- gas-phase reaction InH2(OMe) → InH3 + HCHO: transition-state theory on ωB97M-V//PBE0-D3(BJ) (remark: not checked against measurements) log10(k∞/s⁻¹) at 200 °C -0.8, log10(k∞/s⁻¹) at 300 °C 1.7, log10(k∞/s⁻¹) at 400 °C 3.4
- gas-phase reaction Sn(tBu)(NMe2)3 → SnH(NMe2)3 + Me2C=CH2: transition-state theory on PBE0-D3(BJ) (remark: not checked against measurements) log10(k∞/s⁻¹) at 200 °C -19.6, log10(k∞/s⁻¹) at 300 °C -13.8, log10(k∞/s⁻¹) at 400 °C -9.7
- gas-phase reaction Zr(NHtBu)(OMe)3 → Zr(NH2)(OMe)3 + Me2C=CH2: transition-state theory on PBE0-D3(BJ) (remark: not checked against measurements) log10(k∞/s⁻¹) at 200 °C -17.7, log10(k∞/s⁻¹) at 300 °C -12.2, log10(k∞/s⁻¹) at 400 °C -8.3
- gas-phase reaction SiH3(StBu) → SiH3(SH) + Me2C=CH2: transition-state theory on PBE0-D3(BJ) (remark: not checked against measurements) log10(k∞/s⁻¹) at 200 °C -9.1, log10(k∞/s⁻¹) at 300 °C -5.0, log10(k∞/s⁻¹) at 400 °C -2.2
- the gas-phase reaction Ti(NMe2)3(NEt2) → TiH(NMe2)3 + EtN=CHMe: transition-state theory on PBE0-D3(BJ) (remark: not checked against measurements) log10(k∞/s⁻¹) at 200 °C -8.4, log10(k∞/s⁻¹) at 300 °C -4.6, log10(k∞/s⁻¹) at 400 °C -2.0
- gas-phase reaction SiCl3(OtBu) → SiCl3(OH) + Me2C=CH2: transition-state theory on ωB97M-V//PBE0-D3(BJ) (remark: not checked against measurements) log10(k∞/s⁻¹) at 200 °C -7.2, log10(k∞/s⁻¹) at 300 °C -3.5, log10(k∞/s⁻¹) at 400 °C -0.8
- gas-phase reaction GaH2Et → GaH3 + C2H4: transition-state theory on ωB97M(2)//PBE0-D3(BJ) (remark: not checked against measurements) log10(k∞/s⁻¹) at 200 °C -3.2, log10(k∞/s⁻¹) at 300 °C -0.5, log10(k∞/s⁻¹) at 400 °C 1.5
- gas-phase reaction SiH3(OMe) → SiH4 + HCHO: transition-state theory on r²SCAN-D4//PBE0-D3(BJ) (remark: not checked against measurements) log10(k∞/s⁻¹) at 200 °C -19.9, log10(k∞/s⁻¹) at 300 °C -14.2, log10(k∞/s⁻¹) at 400 °C -10.1
- gas-phase reaction SiH3(OEt) → SiH4 + MeCHO: transition-state theory on CCSD(T)//PBE0-D3(BJ) (remark: not checked against measurements) log10(k∞/s⁻¹) at 200 °C -20.2, log10(k∞/s⁻¹) at 300 °C -14.4, log10(k∞/s⁻¹) at 400 °C -10.2
- gas-phase reaction As(NEt2)3 → AsH(NEt2)2 + EtN=CHMe: transition-state theory on CCSD(T)//PBE0-D3(BJ) (remark: not checked against measurements) log10(k∞/s⁻¹) at 200 °C -20.9, log10(k∞/s⁻¹) at 300 °C -14.9, log10(k∞/s⁻¹) at 400 °C -10.6
- gas-phase reaction GeMe3(nPr) → GeHMe3 + propene: transition-state theory on r²SCAN-D4//PBE0-D3(BJ) (remark: not checked against measurements) log10(k∞/s⁻¹) at 200 °C -26.0, log10(k∞/s⁻¹) at 300 °C -19.0, log10(k∞/s⁻¹) at 400 °C -14.2
- gas-phase reaction Ti(C5Me5)(OiPr)3 → Ti(C5Me5)H(OiPr)2 + Me2CO: transition-state theory on ωB97M-V//PBE0-D3(BJ) (remark: not checked against measurements) log10(k∞/s⁻¹) at 200 °C -10.6, log10(k∞/s⁻¹) at 300 °C -6.4, log10(k∞/s⁻¹) at 400 °C -3.4
- gas-phase reaction SiMe3(NiPr2) → SiHMe3 + iPrN=CMe2: transition-state theory on r²SCAN-D4//PBE0-D3(BJ) (remark: not checked against measurements) log10(k∞/s⁻¹) at 200 °C -21.0, log10(k∞/s⁻¹) at 300 °C -15.1, log10(k∞/s⁻¹) at 400 °C -10.9
- gas-phase reaction Ti(MeCp)(NMe2)3 → Ti(MeCp)H(NMe2)2 + MeN=CH2: transition-state theory on PBE0-D3(BJ) (remark: not checked against measurements) log10(k∞/s⁻¹) at 200 °C -11.5, log10(k∞/s⁻¹) at 300 °C -7.3, log10(k∞/s⁻¹) at 400 °C -4.3
- gas-phase reaction InMe2(NEtMe) → InMe2(NHMe) + C2H4: transition-state theory on r²SCAN-D4//PBE0-D3(BJ) (remark: not checked against measurements) log10(k∞/s⁻¹) at 200 °C -14.3, log10(k∞/s⁻¹) at 300 °C -9.5, log10(k∞/s⁻¹) at 400 °C -6.0
- gas-phase reaction SiH3Me → SiH2 + CH4: transition-state theory on CCSD(T)//PBE0-D3(BJ) (remark: not checked against measurements) log10(k∞/s⁻¹) at 200 °C -19.3, log10(k∞/s⁻¹) at 300 °C -13.4, log10(k∞/s⁻¹) at 400 °C -9.4
- gas-phase reaction Nb(NEt2)5 → NbH(NEt2)4 + EtN=CHMe: transition-state theory on ωB97M-V//PBE0-D3(BJ) (remark: not checked against measurements) log10(k∞/s⁻¹) at 200 °C -2.5, log10(k∞/s⁻¹) at 300 °C 0.3, log10(k∞/s⁻¹) at 400 °C 2.2
- gas-phase reaction AlH2(tBu) → AlH3 + Me2C=CH2: transition-state theory on PBE0-D3(BJ) (remark: not checked against measurements) log10(k∞/s⁻¹) at 200 °C 0.3, log10(k∞/s⁻¹) at 300 °C 2.5, log10(k∞/s⁻¹) at 400 °C 4.0
- gas-phase reaction InMe2(NHMe) → InHMe2 + HN=CH2: transition-state theory on ωB97M(2)//PBE0-D3(BJ) (remark: not checked against measurements) log10(k∞/s⁻¹) at 200 °C -3.6, log10(k∞/s⁻¹) at 300 °C -0.7, log10(k∞/s⁻¹) at 400 °C 1.3
- the gas-phase reaction Zr(NHMe)(NMe2)3 → ZrH(NMe2)3 + HN=CH2: transition-state theory on ωB97M(2)//PBE0-D3(BJ) (remark: not checked against measurements; the saddle lies below the separated products) log10(k∞/s⁻¹) at 200 °C -6.9, log10(k∞/s⁻¹) at 300 °C -3.5, log10(k∞/s⁻¹) at 400 °C -1.1
- gas-phase reaction SiH3(NEt2) → SiH4 + EtN=CHMe: transition-state theory on PBE0-D3(BJ) (remark: not checked against measurements) log10(k∞/s⁻¹) at 200 °C -18.7, log10(k∞/s⁻¹) at 300 °C -13.1, log10(k∞/s⁻¹) at 400 °C -9.1
- gas-phase reaction SiHMe3 → SiMe2 + CH4: transition-state theory on CCSD(T)//PBE0-D3(BJ) (remark: not checked against measurements) log10(k∞/s⁻¹) at 200 °C -21.2, log10(k∞/s⁻¹) at 300 °C -15.1, log10(k∞/s⁻¹) at 400 °C -10.8
- gas-phase reaction SbH2(NCO) → SbH + HNCO: transition-state theory on r²SCAN-D4//PBE0-D3(BJ) (remark: not checked against measurements; the products need a change of spin) log10(k∞/s⁻¹) at 200 °C -7.5, log10(k∞/s⁻¹) at 300 °C -3.8, log10(k∞/s⁻¹) at 400 °C -1.2
- the gas-phase reaction BH2(CF3) → BH + CHF3: transition-state theory on ωB97M(2)//PBE0-D3(BJ) (remark: not checked against measurements) log10(k∞/s⁻¹) at 200 °C -32.3, log10(k∞/s⁻¹) at 300 °C -24.3, log10(k∞/s⁻¹) at 400 °C -18.6
- gas-phase reaction Al(tBu)Cl2 → AlHCl2 + Me2C=CH2: transition-state theory on ωB97M-V//PBE0-D3(BJ) (remark: not checked against measurements) log10(k∞/s⁻¹) at 200 °C -4.9, log10(k∞/s⁻¹) at 300 °C -1.9, log10(k∞/s⁻¹) at 400 °C 0.2
- gas-phase reaction ZnCl(NEtMe) → ZnHCl + MeN=CHMe: transition-state theory on ωB97M-V//PBE0-D3(BJ) (remark: not checked against measurements) log10(k∞/s⁻¹) at 200 °C -6.3, log10(k∞/s⁻¹) at 300 °C -2.8, log10(k∞/s⁻¹) at 400 °C -0.3
- gas-phase reaction Zn(NHtBu)2 → Zn(NH2)(NHtBu) + Me2C=CH2: transition-state theory on ωB97M(2)//PBE0-D3(BJ) (remark: not checked against measurements) log10(k∞/s⁻¹) at 200 °C -17.1, log10(k∞/s⁻¹) at 300 °C -11.7, log10(k∞/s⁻¹) at 400 °C -8.0
- gas-phase reaction GaH2(OEt) → GaH3 + MeCHO: transition-state theory on PBE0-D3(BJ) (remark: not checked against measurements; the saddle lies below the separated products) log10(k∞/s⁻¹) at 200 °C -0.4, log10(k∞/s⁻¹) at 300 °C 2.0, log10(k∞/s⁻¹) at 400 °C 3.7
- the gas-phase reaction InEtCl2 → InHCl2 + C2H4: transition-state theory on CCSD(T)//PBE0-D3(BJ) (remark: not checked against measurements) log10(k∞/s⁻¹) at 200 °C -10.8, log10(k∞/s⁻¹) at 300 °C -6.7, log10(k∞/s⁻¹) at 400 °C -3.7
- gas-phase reaction Cd(OEt)2 → Cd(OH)(OEt) + C2H4: transition-state theory on PBE0-D3(BJ) (remark: not checked against measurements) log10(k∞/s⁻¹) at 200 °C -11.8, log10(k∞/s⁻¹) at 300 °C -7.3, log10(k∞/s⁻¹) at 400 °C -4.1
- gas-phase reaction SiH3(NEt2) → SiH(NEt2) + H2: transition-state theory on CCSD(T)//PBE0-D3(BJ) (remark: not checked against measurements) log10(k∞/s⁻¹) at 200 °C -15.0, log10(k∞/s⁻¹) at 300 °C -10.0, log10(k∞/s⁻¹) at 400 °C -6.5
- gas-phase reaction GeH3(NEtMe) → GeH4 + MeN=CHMe: transition-state theory on CCSD(T)//PBE0-D3(BJ) (remark: not checked against measurements) log10(k∞/s⁻¹) at 200 °C -21.6, log10(k∞/s⁻¹) at 300 °C -15.4, log10(k∞/s⁻¹) at 400 °C -11.1